Crystal; Space group; Method; Electrons per atom (filled shells, Cs 5p); Band centre from the valence band top (filled shells, Cs 5p) [eV]; Electrons per atom (filled shells, Ce 5d); Electrons per atom (filled shells, Ce 4f); Band centre from the valence band top (filled shells, Ce 4f) [eV]; Electrons per atom (filled shells, Cu 3d)
orthorhombic CsCe2CuS4; Cmcm, no. 63; r²SCAN+rVV10; 6.0; -8.91; 1.8; 1.2; -0.29; 9.7